| Formula | Space group | System | Method | Remark | Result |
|---|---|---|---|---|---|
| Ta2AuSi | #123 | - | r2SCAN meta-GGA | doubtful | intraband plasma energy for polarisation parallel to the c axis 3.839 eV |
| CoRh7 | #225 | - | HSE06 hybrid DFT | not the ground state | computed energy band gap 0.0 eV |
| InGa4As5 | #119 | - | DFT (PBEsol) | without LO-TO splitting | ω_max(Γ) 268 cm^-1 |
| BaIn2 | #227 | - | DFT (PBEsol) | - | DOS within ~0.2 eV of EF 0.630 states/eV per atom; VRH shear modulus G 25.26 GPa; aggregate Young's modulus Y (VRH) 62.21 GPa; elastic stiffness c11 72.61 GPa; elastic stiffness c12 21.56 GPa; elastic stiffness c44 25.09 GPa |
| LaCaSi4 | #119 | - | r2SCAN meta-GGA | - | intrinsic resistivity at 300 K 28 μΩ-cm |
| PtGe2 | #225 | using the PtSn2 cell parameters | DFT (PBEsol) | - | DOS within ~0.2 eV of EF 0.535 states/eV per atom; direction-averaged ωp 5.972 eV; direction-averaged ρλ 11.23 10⁻¹⁶ Ω m² |
| Ca3Al2Te6 | R3 | - | r2SCAN meta-GGA | doubtful | average high-frequency dielectric constant 5.952; n_avg (long-wavelength limit, mean over directions) 2.440 |
| MgPt5 | #65 | under uniaxial strain of +1.5% in the [100] direction | DFT (PBEsol) | - | DOS within ~0.2 eV of EF 0.785 states/eV per atom; ΔE vs. the undeformed cell 1.949 meV atom⁻¹; axial stress under uniaxial loading (tensile positive) 2.940 GPa |
| Ga4AlInN2As4 | P1 | - | r2SCAN meta-GGA | - | volume 19 Å³/atom |
| SrPdCu4 | #187 | - | PET-OMat-S (machine-learned potential) | - | elastic stiffness c44 40.77 GPa; Poisson's ratio (Hill) 0.318; isotropic aggregate VP 4.257 km s⁻¹; speed of sound (shear waves, polycrystal) 2.199 km s⁻¹; θD^el 287.0 K |
| Sc4PAsBi2 | P2/m | +3.6% shear strain between [010] and [001] | r²SCAN-L | - | computed energy band gap 0.0 eV |
| Ag2CuSbS4 | #82 | - | PET-OMAD-S (machine-learned potential) | - | K0 64 GPa |